DFT results

Compound  System  Theory  Remark  A<sub>iso</sub>(¹⁷⁷Hf) [MHz]  Dipolar ¹⁷⁷Hf hyperfine coupling constant T (A∥ = a<sub>iso</sub> + 2T) [MHz]
m-HfO<sub>2</sub>  complex of a W-on-Hf substitution and the Hf vacancy, charge -1, spin 1/2, about C1 symmetry, nucleus: Hf with 7 O at 2.05 to 2.26 Å, 3.63 Å from the atom with the most spin  DD-PBE0 on HSE06 geometries  this charge is never the stable one; the isotropic part lacks core polarization  -1.63  0.09